First-principles data

We ran r²SCAN on Ti substituting for Al at the Σ5 (310)[001] symmetric tilt grain boundary in CsCl-type IrAl (substituting for Al 1.3 Å from the boundary plane, one solute atom per 0.85 nm²) (remark: not checked against measurements) and found that its ΔE_seg from a substitutional site in bulk IrAl (negative = attractive) is 0.02 eV. We ran RPBE on Si substituting for Ir at the metastable form of the coincidence interface of IrAl(110) with O-terminated α-quartz SiO2(0001) (one solute atom per 1.27 nm², matched at 10:6 surface cells, rotated by 0°, SiO2 strained by 1.4% and -0.6%) (remark: not checked against measurements; an idealized interface, with no sites tried inside the SiO2; the partner has distorted; the clean interface may be only metastable) and found that its energy change on moving the solute from a substitutional site in bulk IrAl to the most stable segregation site is -5.41 eV.